Within r²SCAN, trigonal diyttrium dioxide sulfide (temperature: 300, grain: 20) is found to have a lattice thermal conductivity in its best direction at 300 K by the Boltzmann equation in r2SCAN of 17.54 W/(m K), a mean lattice thermal conductivity with one isotope of each element at 300 K by the Boltzmann equation in r2SCAN of 15.94 W/(m K), a share of the heat-carrying phonons' scattering that is by four-phonon collisions at 300 K by the Boltzmann equation in r2SCAN of 3 % and a free path beyond which half of the heat is carried at 300 K by the Boltzmann equation in r2SCAN of 57.5 nm.
Within r²SCAN, orthorhombic B2C2Mg (Pbcn) (temperature: 300) is found to have a lattice thermal conductivity in its best direction at 300 K by the Boltzmann equation in r2SCAN of 48.04 W/(m K), a lattice thermal conductivity in r2SCAN at 300 K in the worst direction of 9.30 W/(m K), a ratio of the lattice thermal conductivity in r2SCAN at 300 K in the best direction to that in the worst of 5.2, a mean lattice thermal conductivity with one isotope of each element at 300 K by the Boltzmann equation in r2SCAN of 39.51 W/(m K), a mean width of the phonons, as a share of their frequency, in r2SCAN at 300 K of 0.9 % and a share of the lattice thermal conductivity that is tunnelling between modes at 300 K by the Boltzmann equation in r2SCAN of 2 %.
hexagonal KPZn (P63/mmc) (temperature: 300) was studied in r²SCAN, where its lattice thermal conductivity in its best direction at 300 K by the Boltzmann equation in r2SCAN equals 8.18 W/(m K), its lattice thermal conductivity in r2SCAN at 300 K in the worst direction equals 2.65 W/(m K), its ratio of the lattice thermal conductivity in r2SCAN at 300 K in the best direction to that in the worst equals 3.1, its mean lattice thermal conductivity with one isotope of each element at 300 K by the Boltzmann equation in r2SCAN equals 6.63 W/(m K), its mean width of the phonons, as a share of their frequency, at 300 K by the Boltzmann equation in r2SCAN equals 1.0 % and its free path beyond which half of the heat is carried at 300 K by the Boltzmann equation in r2SCAN equals 20.6 nm.
tetragonal Be2N2Sr (I4/mcm) (temperature: 300) was studied in r²SCAN, where its lattice thermal conductivity in its best direction at 300 K by the Boltzmann equation in r2SCAN equals 19.47 W/(m K), its lattice thermal conductivity in r2SCAN at 300 K in the worst direction equals 7.95 W/(m K), its ratio of the lattice thermal conductivity in r2SCAN at 300 K in the best direction to that in the worst equals 2.4, its mean lattice thermal conductivity with one isotope of each element at 300 K by the Boltzmann equation in r2SCAN equals 15.71 W/(m K), its mean width of the phonons, as a share of their frequency, at 300 K by the Boltzmann equation in r2SCAN equals 1.2 % and its share of the lattice thermal conductivity that is tunnelling between modes at 300 K by the Boltzmann equation in r2SCAN equals 1 %.
monoclinic O3Rb2Th (C2/m) (temperature: 300) was studied in r²SCAN, where its lattice thermal conductivity in its best direction at 300 K by the Boltzmann equation in r2SCAN equals 1.91 W/(m K), its lattice thermal conductivity in its worst direction at 300 K by the Boltzmann equation in r2SCAN equals 1.01 W/(m K), its ratio of the best direction's lattice thermal conductivity to the worst's at 300 K by the Boltzmann equation in r2SCAN equals 1.89, its mean lattice thermal conductivity with one isotope of each element at 300 K by the Boltzmann equation in r2SCAN equals 1.45 W/(m K), its mean width of the phonons, as a share of their frequency, at 300 K by the Boltzmann equation in r2SCAN equals 3.8 % and its share of the lattice thermal conductivity that is tunnelling between modes at 300 K by the Boltzmann equation in r2SCAN equals 17 %.
orthorhombic IrSSb (Pmn21) (temperature: 300) was studied in r²SCAN, where its lattice thermal conductivity in its best direction at 300 K by the Boltzmann equation in r2SCAN equals 32.49 W/(m K), its lattice thermal conductivity in its worst direction at 300 K by the Boltzmann equation in r2SCAN equals 23.48 W/(m K), its ratio of the best direction's lattice thermal conductivity to the worst's at 300 K by the Boltzmann equation in r2SCAN equals 1.38, its mean lattice thermal conductivity with one isotope of each element at 300 K by the Boltzmann equation in r2SCAN equals 27.54 W/(m K) and its free path beyond which half of the heat is carried at 300 K by the Boltzmann equation in r2SCAN equals 135.4 nm.
Within r²SCAN, ThNF (R-3m) (temperature: 300) is found to have a lattice thermal conductivity in its best direction at 300 K by the Boltzmann equation in r2SCAN of 10.33 W/(m K), a lattice thermal conductivity in its worst direction at 300 K by the Boltzmann equation in r2SCAN of 4.69 W/(m K), a ratio of the best direction's lattice thermal conductivity to the worst's at 300 K by the Boltzmann equation in r2SCAN of 2.20, a mean lattice thermal conductivity with one isotope of each element at 300 K by the Boltzmann equation in r2SCAN of 8.45 W/(m K), a mean width of the phonons, as a share of their frequency, at 300 K by the Boltzmann equation in r2SCAN of 1.6 % and a share of the lattice thermal conductivity that is tunnelling between modes at 300 K by the Boltzmann equation in r2SCAN of 2 %.
Within r²SCAN, monoclinic Nb3S6Sb (Cm) (temperature: 300) is found to have a lattice thermal conductivity in its best direction at 300 K by the Boltzmann equation in r2SCAN of 10.62 W/(m K), a lattice thermal conductivity in r2SCAN at 300 K in the worst direction of 2.49 W/(m K), a ratio of the lattice thermal conductivity in r2SCAN at 300 K in the best direction to that in the worst of 4.3, a mean lattice thermal conductivity with one isotope of each element at 300 K by the Boltzmann equation in r2SCAN of 7.51 W/(m K), a mean width of the phonons, as a share of their frequency, in r2SCAN at 300 K of 0.8 % and a share of the heat-carrying phonons' scattering that is by four-phonon collisions at 300 K by the Boltzmann equation in r2SCAN of 6 %.
Within r²SCAN, layered LiO2Rh (R-3m) (temperature: 300, grain: 20) is found to have a lattice thermal conductivity in its best direction at 300 K by the Boltzmann equation in r2SCAN of 8.15 W/(m K), a mean lattice thermal conductivity with one isotope of each element at 300 K by the Boltzmann equation in r2SCAN of 6.38 W/(m K), a share of the heat-carrying phonons' scattering that is by four-phonon collisions at 300 K by the Boltzmann equation in r2SCAN of 33 % and a free path beyond which half of the heat is carried at 300 K by the Boltzmann equation in r2SCAN of 7.9 nm.
Within r²SCAN, monoclinic SmTaO4 (samarium orthotantalate) (P2/c) (temperature: 300) is found to have a lattice thermal conductivity in its best direction at 300 K by the Boltzmann equation in r2SCAN of 9.31 W/(m K), a mean lattice thermal conductivity with one isotope of each element at 300 K by the Boltzmann equation in r2SCAN of 7.64 W/(m K), a share of the heat-carrying phonons' scattering that is by four-phonon collisions at 300 K by the Boltzmann equation in r2SCAN of 4 % and a free path beyond which half of the heat is carried at 300 K by the Boltzmann equation in r2SCAN of 39.0 nm.
Within r²SCAN, tetragonal B8Ba3S16Yb (P422) (temperature: 300) is found to have a lattice thermal conductivity in its best direction at 300 K by the Boltzmann equation in r2SCAN of 15.03 W/(m K), a mean lattice thermal conductivity with one isotope of each element at 300 K by the Boltzmann equation in r2SCAN of 6.42 W/(m K), a share of the heat-carrying phonons' scattering that is by four-phonon collisions at 300 K by the Boltzmann equation in r2SCAN of 5 % and a free path beyond which half of the heat is carried at 300 K by the Boltzmann equation in r2SCAN of 13.5 nm.
hexagonal GaO3Rh (P63/mmc) (temperature: 300) was studied in r²SCAN, where its lattice thermal conductivity in its best direction at 300 K by the Boltzmann equation in r2SCAN equals 78.60 W/(m K), its mean lattice thermal conductivity with one isotope of each element at 300 K by the Boltzmann equation in r2SCAN equals 67.70 W/(m K), its share of the heat-carrying phonons' scattering that is by four-phonon collisions at 300 K by the Boltzmann equation in r2SCAN equals 6 % and its free path beyond which half of the heat is carried at 300 K by the Boltzmann equation in r2SCAN equals 174.2 nm.
Within r²SCAN, 3R-CuO2Rh (temperature: 300) is found to have a lattice thermal conductivity in its best direction at 300 K by the Boltzmann equation in r2SCAN of 79.42 W/(m K), a mean lattice thermal conductivity with one isotope of each element at 300 K by the Boltzmann equation in r2SCAN of 81.08 W/(m K), a share of the heat-carrying phonons' scattering that is by four-phonon collisions at 300 K by the Boltzmann equation in r2SCAN of 20 % and a free path beyond which half of the heat is carried at 300 K by the Boltzmann equation in r2SCAN of 106.7 nm.
Within r2SCAN+rVV10, orthorhombic Ba3OSi (Pnma) (temperature: 300) is found to have a lattice thermal conductivity in its best direction at 300 K by the Boltzmann equation in r2SCAN of 1.53 W/(m K), a mean lattice thermal conductivity with one isotope of each element at 300 K by the Boltzmann equation in r2SCAN of 1.48 W/(m K), a mean width of the phonons, as a share of their frequency, in r2SCAN with dispersion forces at 300 K of 4.9 %, a share of the lattice thermal conductivity that is tunnelling between modes in r2SCAN with dispersion forces at 300 K of 17 %, a share of the heat-carrying phonons' scattering that is by four-phonon collisions at 300 K by the Boltzmann equation in r2SCAN of 13 % and a free path beyond which half of the heat is carried at 300 K by the Boltzmann equation in r2SCAN of 7.9 nm.
Within r²SCAN, BaCu2SnS4 (P3121) is found to have a lattice thermal conductivity in its best direction at 300 K by the Boltzmann equation in r2SCAN of 1.88 W/(m K), a free path beyond which half of the heat is carried at 300 K by the Boltzmann equation in r2SCAN of 70.4 nm, a mean lattice thermal conductivity with one isotope of each element at 300 K by the Boltzmann equation in r2SCAN of 1.85 W/(m K) and a share of the heat-carrying phonons' scattering that is by four-phonon collisions at 300 K by the Boltzmann equation in r2SCAN of 8 %.
monoclinic LaNbO4 (lanthanum orthoniobate) (P21/c) (temperature: 300) was studied in r²SCAN, where its lattice thermal conductivity in its best direction at 300 K by the Boltzmann equation in r2SCAN equals 3.62 W/(m K), its mean lattice thermal conductivity with one isotope of each element at 300 K by the Boltzmann equation in r2SCAN equals 3.00 W/(m K), its share of the heat-carrying phonons' scattering that is by four-phonon collisions at 300 K by the Boltzmann equation in r2SCAN equals 5 % and its free path beyond which half of the heat is carried at 300 K by the Boltzmann equation in r2SCAN equals 16.4 nm.